scalar-relativistic CCSD(T) predicts that the Mg + Sb system (two neutral atoms in free space) (lowest-energy electronic solution found, head-on encounter, energy as ECM) (remark: not checked against measurements) has a minimum interatomic separation R_min in a collision at 1 eV of 2.153 Å, a minimum interatomic separation R_min in a collision at 3 eV of 1.955 Å, a minimum interatomic separation R_min in a collision at 10 eV of 1.645 Å, a minimum interatomic separation R_min in a collision at 30 eV of 1.322 Å, a minimum interatomic separation R_min in a collision at 100 eV of 1.013 Å and a minimum interatomic separation R_min in a collision at 300 eV of 0.776 Å.
scalar-relativistic LDA predicts that the Ga + Ba system (two neutral atoms in free space) (lowest-energy electronic solution found, head-on encounter, energy as ECM) (remark: not checked against measurements) has a minimum interatomic separation R_min in a collision at 1000 eV of 0.657 Å and a minimum interatomic separation R_min in a collision at 3000 eV of 0.4666 Å.
scalar-relativistic CCSD(T) gives the Be + Fe system (two neutral atoms in free space) (lowest-energy electronic solution found, head-on encounter, energy as ECM) (remark: not checked against measurements; less sure, as one determinant describes the pair poorly) a minimum interatomic separation R_min in a collision at 3 eV of 1.419 Å.
scalar-relativistic r2SCAN predicts that the Cs + Lu system (two neutral atoms in free space) (lowest-energy electronic solution found, head-on encounter, energy as ECM) (remark: not checked against measurements) has a minimum interatomic separation R_min in a collision at 1 eV of 2.551 Å, a minimum interatomic separation R_min in a collision at 3 eV of 2.286 Å, a minimum interatomic separation R_min in a collision at 10 eV of 1.942 Å, a minimum interatomic separation R_min in a collision at 30 eV of 1.615 Å, a minimum interatomic separation R_min in a collision at 100 eV of 1.280 Å and a minimum interatomic separation R_min in a collision at 300 eV of 1.001 Å.
scalar-relativistic PBE0 predicts that the N + Tc system (two neutral atoms in free space) (lowest-energy electronic solution found, head-on encounter, energy as ECM) (remark: not checked against measurements) has a minimum interatomic separation R_min in a collision at 1 eV of 1.251 Å, a minimum interatomic separation R_min in a collision at 3 eV of 1.215 Å, a minimum interatomic separation R_min in a collision at 10 eV of 1.127 Å, a minimum interatomic separation R_min in a collision at 30 eV of 0.994 Å, a minimum interatomic separation R_min in a collision at 100 eV of 0.809 Å and a minimum interatomic separation R_min in a collision at 300 eV of 0.626 Å.
scalar-relativistic ωB97M-V predicts that an isolated pair of neutral W and Pt atoms (lowest electronic state found, head-on collision, by centre-of-mass energy) (remark: not checked against measurements) has a minimum interatomic separation R_min in a collision at 300 eV of 0.998 Å, a minimum interatomic separation R_min in a collision at 1000 eV of 0.769 Å and a minimum interatomic separation R_min in a collision at 3000 eV of 0.584 Å.
scalar-relativistic PBE0 gives the In + Pt system (two neutral atoms in free space) (lowest-energy electronic solution found, head-on encounter, energy as ECM) (remark: not checked against measurements; lacks spin-orbit coupling, which matters here) a minimum interatomic separation R_min in a collision at 1 eV of 1.935 Å, a minimum interatomic separation R_min in a collision at 3 eV of 1.865 Å, a minimum interatomic separation R_min in a collision at 10 eV of 1.715 Å, a minimum interatomic separation R_min in a collision at 30 eV of 1.516 Å, a minimum interatomic separation R_min in a collision at 100 eV of 1.254 Å and a minimum interatomic separation R_min in a collision at 300 eV of 1.002 Å.
scalar-relativistic Hartree-Fock predicts that the Al + Co system (two neutral atoms in free space) (lowest-energy electronic solution found, head-on encounter, energy as ECM) (remark: not checked against measurements) has a minimum interatomic separation R_min in a collision at 3000 eV of 0.2929 Å.